First-principles data

r²SCAN gives an H atom (neighbours Ga at 1.54 Å (which has 3 O); nearest O at 2.46 and 2.59 Å) at interstitial H (charge -1; as H on metal; nearest metals Ga at 1.5 Å, Ga at 2.6 Å, Ga at 2.8 Å, Ga at 3.1 Å and Zn at 3.1 Å) in amorphous Ga-Zn mixed oxide with a molar Ga-to-Zn ratio of 2:1 (remark: such values missed their lab check, which had only other elements; a learned potential made the glass; usually not the lowest form at this charge; includes a lasting rearrangement of the glass) a nuclear quadrupole coupling constant C_Q of ²H of 0.083 MHz and a η (EFG) of 0.08. LAK on r2SCAN geometries predicts that an H atom (of a hydroxyl; nearest O at 0.980 and 1.81 Å; its O has Zn at 2.00 Å (which has 4 O), Zn at 2.05 Å (3 O), Zn at 2.05 Å (6 O)) at interstitial H (charge -1; as a hydroxyl; nearest metals Zn at 2.5 Å, Zn at 2.5 Å, Zn at 2.7 Å, Ga at 2.8 Å and In at 3.1 Å) in amorphous 1:1:2 indium-gallium-zinc oxide (remark: such values missed their lab check, which had only other elements; a learned potential made the glass; it may ionize in a larger cell; metals trap two of the electrons, and in HSE06 such forms are almost never as stable as charge +1; includes a lasting rearrangement of the glass) has a nuclear quadrupole coupling constant C_Q of ²H of 0.248 MHz and a η (EFG) of 0.05. HSE06 on r2SCAN geometries predicts that an H atom (of a hydroxyl; nearest O at 0.979 and 1.89 Å; its O has In at 2.19 Å (which has 6 O), In at 2.34 Å (6 O), In at 2.49 Å (6 O)) at interstitial H (charge +1; as a hydroxyl; nearest metals In at 2.5 Å, In at 2.7 Å, In at 2.7 Å, In at 2.8 Å and In at 2.9 Å) in amorphous In-Ga mixed oxide with a molar In-to-Ga ratio of 2:1 (remark: such values missed their lab check, which had only other elements; a learned potential made the glass) has a nuclear quadrupole coupling constant C_Q of ²H of 0.253 MHz and a η (EFG) of 0.05. HSE06 on r2SCAN geometries predicts that an H atom (of a hydroxyl; nearest O at 1.022 and 1.49 Å; its O has In at 2.18 Å (which has 6 O), In at 2.20 Å (6 O), In at 2.24 Å (6 O)) at interstitial H (charge +1; as a hydroxyl; nearest metals In at 2.4 Å, In at 2.4 Å, In at 2.8 Å, In at 2.9 Å and In at 2.9 Å) in amorphous In-Ga mixed oxide with a molar In-to-Ga ratio of 3:1 (remark: such values missed their lab check, which had only other elements; a learned potential made the glass) has a nuclear quadrupole coupling constant C_Q of ²H of 0.144 MHz and a η (EFG) of 0.16. HSE06 on r2SCAN geometries predicts that an H atom (neighbours In at 1.79 Å (which has 4 O); nearest O at 2.51 and 2.52 Å) at interstitial H (charge -1; as H on metal; nearest metals In at 1.8 Å, Ga at 2.3 Å, In at 2.9 Å, In at 2.9 Å and In at 3.7 Å) in amorphous 10:1:1 indium-gallium-zinc oxide (remark: such values missed their lab check, which had only other elements; a learned potential made the glass; usually not the lowest form at this charge) has a nuclear quadrupole coupling constant C_Q of ²H of 0.055 MHz and a η (EFG) of 0.12. LAK on r2SCAN geometries predicts that an H atom (neighbours In at 1.88 Å (which has 4 O), In at 1.95 Å (5 O); nearest O at 2.62 and 2.66 Å) at an O vacancy holding one H (charge +1; as H on metal; the missing O was bonded to 3 In; nearest metals In at 2.1 Å, In at 2.2 Å, In at 2.5 Å, Zn at 3.1 Å and Zn at 3.1 Å) in amorphous In-Zn mixed oxide with a molar In-to-Zn ratio of 2:1 (remark: such values missed their lab check, which had only other elements; a learned potential made the glass) has a nuclear quadrupole coupling constant C_Q of ²H of 0.041 MHz and a η (EFG) of 0.76. LAK on r2SCAN geometries gives an H atom (neighbours Ga at 1.54 Å (which has 3 O); nearest O at 2.28 and 2.49 Å) at an O vacancy with one H 2.0 Å away (charge -1; as H on metal; the missing O was bonded to 3 Ga; the metals nearest to the vacant site are Ga at 1.2 Å, Ga at 1.5 Å, Ga at 2.9 Å, Ga at 3.3 Å and Ga at 3.5 Å) in amorphous Ga-Zn mixed oxide with a molar Ga-to-Zn ratio of 5:1 (remark: such values missed their lab check, which had only other elements; a learned potential made the glass; metals trap two of the electrons; includes a lasting rearrangement of the glass) a nuclear quadrupole coupling constant C_Q of ²H of 0.082 MHz and a η (EFG) of 0.22. r²SCAN predicts that an H atom (neighbours Zn at 1.63 Å (which has 4 O), In at 1.84 Å (4 O); nearest O at 2.54 and 2.59 Å) at an O vacancy with one H 2.6 Å away (charge -1; as H on metal; the missing O was bonded to 2 In and 1 Zn; the metals nearest to the vacant site are Zn at 1.7 Å, In at 1.7 Å, In at 1.9 Å, In at 3.2 Å and Zn at 3.7 Å) in amorphous In-Zn oxide (In:Zn = 1:2) (remark: such values missed their lab check, which had only other elements; a learned potential made the glass; metals trap two of the electrons, and in HSE06 such forms are almost never as stable as charge +1) has a nuclear quadrupole coupling constant C_Q of ²H of 0.058 MHz and a η (EFG) of 0.51. HSE06 on r2SCAN geometries gives an H atom (neighbours Zn at 1.64 Å (which has 3 O), Zn at 1.65 Å (3 O); nearest O at 2.67 and 2.73 Å) at an O vacancy holding one H (charge -1; as H on metal; the missing O was bonded to 1 In and 3 Zn; nearest metals Zn at 1.9 Å, Zn at 2.0 Å, Zn at 2.1 Å, In at 2.2 Å and Zn at 3.1 Å) in amorphous In-Zn oxide (In:Zn = 1:3) (remark: such values missed their lab check, which had only other elements; a learned potential made the glass; it may ionize in a larger cell; metals trap two of the electrons, and in HSE06 such forms are almost never as stable as charge +1) a nuclear quadrupole coupling constant C_Q of ²H of 0.085 MHz and a η (EFG) of 0.26. r²SCAN gives an H atom (of a hydroxyl; nearest O at 0.965 and 2.18 Å; its O has Zn at 2.00 Å (which has 5 O), In at 2.26 Å (4 O)) at interstitial H (charge -1; as a hydroxyl; nearest metals Ga at 2.4 Å, Zn at 2.4 Å, In at 2.7 Å, Ga at 3.0 Å and Ga at 3.0 Å) in amorphous In-Ga-Zn oxide (In:Ga:Zn = 1:3:2) (remark: such values missed their lab check, which had only other elements; a learned potential made the glass; metals trap two of the electrons, and in HSE06 such forms are almost never as stable as charge +1) a nuclear quadrupole coupling constant C_Q of ²H of 0.301 MHz and a η (EFG) of 0.02. LAK on r2SCAN geometries gives an H atom (neighbours Zn at 1.76 Å (which has 2 O), Zn at 1.78 Å (4 O), Zn at 2.12 Å (4 O); nearest O at 2.55 and 2.62 Å) at an O vacancy with one H 2.7 Å away (charge -1; as H on metal; the missing O was bonded to 4 Zn; the metals nearest to the vacant site are Zn at 1.6 Å, Zn at 1.7 Å, Zn at 1.7 Å, Zn at 2.8 Å and Zn at 3.1 Å) in amorphous In-Zn mixed oxide with a molar In-to-Zn ratio of 1:5 (remark: such values missed their lab check, which had only other elements; a learned potential made the glass; metals trap two of the electrons, and in HSE06 such forms are almost never as stable as charge +1) a nuclear quadrupole coupling constant C_Q of ²H of -0.037 MHz and a η (EFG) of 0.49. LAK on r2SCAN geometries predicts that an H atom (neighbours Ga at 1.64 Å (which has 3 O), In at 1.90 Å (4 O); nearest O at 2.61 and 2.64 Å) at interstitial H (charge -1; as H on metal; nearest metals Ga at 1.6 Å, In at 1.9 Å, Ga at 2.9 Å, In at 3.3 Å and Ga at 3.4 Å) in amorphous 2:3:1 indium-gallium-zinc oxide (remark: such values missed their lab check, which had only other elements; a learned potential made the glass; usually not the lowest form at this charge; includes a lasting rearrangement of the glass) has a nuclear quadrupole coupling constant C_Q of ²H of 0.085 MHz and a η (EFG) of 0.20. HSE06 on r2SCAN geometries predicts that an H atom (neighbours Ga at 1.62 Å (which has 3 O), Zn at 1.84 Å (3 O); nearest O at 2.77 and 2.85 Å) at an O vacancy holding one H (charge +1; as H on metal; the missing O was bonded to 1 Ga and 3 Zn; nearest metals Ga at 1.8 Å, Zn at 2.3 Å, Zn at 2.4 Å, Zn at 2.5 Å and Zn at 3.6 Å) in amorphous Ga-Zn oxide (Ga:Zn = 1:2) (remark: such values missed their lab check, which had only other elements; a learned potential made the glass) has a nuclear quadrupole coupling constant C_Q of ²H of 0.092 MHz and a η (EFG) of 0.03. LAK on r2SCAN geometries gives an H atom (of a hydroxyl; nearest O at 0.982 and 1.97 Å; its O has Ga at 1.99 Å (which has 6 O), In at 2.21 Å (5 O), In at 2.51 Å (6 O)) at interstitial H (charge +1; as a hydroxyl; nearest metals Ga at 2.4 Å, In at 2.6 Å, In at 2.7 Å, Zn at 2.8 Å and In at 3.0 Å) in amorphous In-Ga-Zn oxide (In:Ga:Zn = 3:1:1) (remark: such values missed their lab check, which had only other elements; a learned potential made the glass) a nuclear quadrupole coupling constant C_Q of ²H of 0.241 MHz and a η (EFG) of 0.10. LAK on r2SCAN geometries predicts that an H atom (of a hydroxyl; nearest O at 1.021 and 1.52 Å; its O has Ga at 1.85 Å (which has 4 O), Ga at 1.93 Å (5 O)) at interstitial H (charge +1; as a hydroxyl; nearest metals Ga at 2.3 Å, Ga at 2.3 Å, Ga at 2.5 Å, Ga at 2.5 Å and Ga at 3.1 Å) in Ga2O3 in the amorphous state (remark: such values missed their lab check, which had only other elements; a learned potential made the glass) has a nuclear quadrupole coupling constant C_Q of ²H of 0.137 MHz and a η (EFG) of 0.12. LAK on r2SCAN geometries predicts that an H atom (of a hydroxyl; nearest O at 1.002 and 1.54 Å; its O has Ga at 1.90 Å (which has 5 O), Zn at 1.95 Å (4 O), In at 2.65 Å (6 O)) at interstitial H (charge -1; as a hydroxyl; nearest metals Ga at 2.4 Å, Ga at 2.5 Å, Zn at 2.5 Å, In at 2.7 Å and In at 2.7 Å) in amorphous 3:2:1 indium-gallium-zinc oxide (remark: such values missed their lab check, which had only other elements; a learned potential made the glass; it may ionize in a larger cell; metals trap two of the electrons, and in HSE06 such forms are almost never as stable as charge +1) has a nuclear quadrupole coupling constant C_Q of ²H of 0.174 MHz and a η (EFG) of 0.13. LAK on r2SCAN geometries gives an H atom (neighbours Ga at 1.64 Å (which has 3 O), Zn at 2.11 Å (3 O); nearest O at 2.62 and 2.77 Å) at an O vacancy holding one H (charge +1; as H on metal; the missing O was bonded to 1 Ga and 3 Zn; nearest metals Ga at 1.8 Å, Zn at 2.0 Å, Zn at 2.3 Å, Zn at 2.8 Å and Ga at 3.4 Å) in amorphous 1:3:6 indium-gallium-zinc oxide (remark: such values missed their lab check, which had only other elements; a learned potential made the glass) a nuclear quadrupole coupling constant C_Q of ²H of 0.069 MHz and a η (EFG) of 0.04. HSE06 on r2SCAN geometries predicts that an H atom (neighbours Ga at 1.70 Å (which has 4 O), Ga at 1.90 Å (4 O), In at 2.38 Å (4 O); nearest O at 2.43 and 2.48 Å) at an O vacancy holding one H (charge +1; as H on metal; the missing O was bonded to 1 In and 3 Ga; nearest metals Ga at 1.9 Å, Ga at 1.9 Å, Ga at 2.2 Å, In at 2.3 Å and Ga at 3.4 Å) in amorphous In-Ga mixed oxide with a molar In-to-Ga ratio of 1:2 (remark: such values missed their lab check, which had only other elements; a learned potential made the glass) has a nuclear quadrupole coupling constant C_Q of ²H of 0.069 MHz and a η (EFG) of 0.17. HSE06 on r2SCAN geometries gives an H atom (of a hydroxyl; nearest O at 1.000 and 1.55 Å; its O has Zn at 1.91 Å (which has 3 O), Zn at 1.96 Å (4 O)) at interstitial H (charge -1; as a hydroxyl; nearest metals Zn at 2.4 Å, Zn at 2.4 Å, Zn at 2.5 Å, In at 2.5 Å and In at 3.1 Å) in amorphous In-Zn mixed oxide with a molar In-to-Zn ratio of 5:1 (remark: such values missed their lab check, which had only other elements; a learned potential made the glass; metals trap two of the electrons, and in HSE06 such forms are almost never as stable as charge +1; includes a lasting rearrangement of the glass) a nuclear quadrupole coupling constant C_Q of ²H of 0.187 MHz and a η (EFG) of 0.01.